optB88-vdW//rev-vdW-DF2 gives the loss of one O atom from adsorbed CH3C(O)CHC(CH2)O to the Mo(321) surface, leaving CH3CCHC(CH2)O* and O* (remark: not checked against measurements) a reaction energy (each species adsorbed separately) of -1.20 eV.
RPBE//r2SCAN+rVV10 gives the etch step (*Si)2GeF2 + F(g) → Ge-F-Si, with the radical bridging the two atoms whose bond has parted (F• breaking the Ge-Si back bond, from the Ge side; once the site has reacted with 1 F2; Ge in place of the reacting Si atom) on mono-F-terminated Si(100)-(2×1) (one F bonded to each dimer atom) (1.18 nm² surface cell) (remark: not checked against measurements; its electronic state is in doubt; other bonds change too) a reaction energy (from the separated reactants to the product) of -2.39 eV.
PBE0-D3(BJ) on r2SCAN+rVV10 geometries predicts that the reaction Ca-O + H2O → Ca-OH + H-O of one molecule with one Ca-O bond in amorphous CaMgSi2O6 network (at one 2.45 Å bond picked for a low transition state and for a low product, with the attacked Ca bonded to 5 O, and the leaving O to 1 Si, 1 Mg and 1 Ca at angles of 98° and 137° to the bond) (remark: the same calculation in r2SCAN+rVV10 missed its lab check on reaction energies; a learned potential made the glass; other bonds change too; the search is unsure in glasses with a metal) has a reaction energy (from the free gas and the empty glass, negative if favourable) of -1.07 eV.
rev-vdW-DF2 gives the reaction HCHO* → HCO* + H* on Ir(211) (remark: not checked against measurements) a reaction energy (each species adsorbed separately) of -0.66 eV.
r2SCAN+rVV10 predicts that the reaction Ru(C6H6)(chd) → Ru(C6H6)* + chd (with further changes of bonds; Ru(C6H6)(chd) = (benzene)(1,3-cyclohexadiene)ruthenium) on a-Al2O3 with a surface OH coverage of 7.2 per nm² (1.11 nm² supercell) (remark: not checked against measurements; one patch of a glass that a learned potential made; other bonds change too; the slab has a lower form) has a reaction energy (from the separated reactants to the adsorbed products) of -0.39 eV, a reaction energy (from the separated reactants to the separated products) of 0.15 eV and a desorption energy of the gaseous product of 0.54 eV.
optB88-vdW//rev-vdW-DF2 gives the reaction HI* + O* → OH* + I* on Al-terminated γ-TiAl(110) (remark: not checked against measurements) a reaction energy (each species adsorbed separately) of -0.31 eV.
optB88-vdW//rev-vdW-DF2 predicts that the reaction Al(EtCp)Cl2* → AlCl2* + (EtCp)* on Al/Co-terminated CoAl(110) (remark: this method puts whole depositions too far uphill) has a reaction energy (each species adsorbed separately) of 0.25 eV.
optB88-vdW//rev-vdW-DF2 predicts that the adsorbed-state conversion of Hf(NH)I2 into Hf(HI)NI on (100)-oriented HfN with hafnium/nitrogen surface termination (remark: this method puts whole depositions too far uphill; the program warned about an electronic state) has a reaction energy (each species adsorbed separately) of 2.63 eV.
optB88-vdW//r2SCAN+rVV10 predicts that the reaction HfI4 → HfI3* + I* at a full inhibitor layer of ethanol (bound by EtOH → C2H5O* + ½ H2; 5.7 per nm²), less one molecule per cell, on bare Ru(0001) (1.57 nm² cell) (remark: not checked against measurements; the inhibitors move aside, over an unknown barrier) has a reaction energy (from the separated reactants to the adsorbed products) of -2.84 eV.
HSE06-D3(BJ)//r2SCAN+rVV10 predicts that the reaction N-H* + Mo(NtBu)2(NMe2)2 → N-Mo(NtBu)2(NMe2)* + HNMe2 (Mo(NtBu)2(NMe2)2 = bis(tert-butylimido)bis(dimethylamido)molybdenum) at a full inhibitor layer of acetylacetone (enol) (bound by Hacac + NH2* → C5H7O2* + NH3; 3.4 per nm²), less one molecule per cell, on amorphous Si3N4 with 4.3 NH2 and 4.3 NH per 100 Å² of surface (1.16 nm² supercell) (remark: not checked against measurements; its edge-sharing tetrahedra may be unusually reactive; one patch of a glass that a learned potential made; the slab has a lower form) has a reaction energy (from the separated reactants to the adsorbed products) of 2.03 eV and a reaction energy (from the separated reactants to the separated products) of 1.50 eV.
r2SCAN+rVV10 gives the reaction Ru(tmm)(CO)3 → Ru(tmm)(CO)2* + CO (Ru(tmm)(CO)3 = tricarbonyl(trimethylenemethane)ruthenium) at a full inhibitor layer of butanethiol (bound by BuSH + OH* → C4H9S* + H2O; 3.8 per nm²) on OH-terminated disordered RuO2 layer on Ru(0001) at 3.8 OH/nm², modelling native ruthenium oxide (1.57 nm² supercell) (remark: not checked against measurements; one patch of a glass that a learned potential made; other bonds change too) a reaction energy (from the separated reactants to the separated products) of 1.73 eV.
optB88-vdW//rev-vdW-DF2 gives the loss of one H atom from adsorbed PH2 to the Rh(111) surface, leaving PH* and H* (remark: not checked against measurements) a reaction energy (each species adsorbed separately) of -0.60 eV.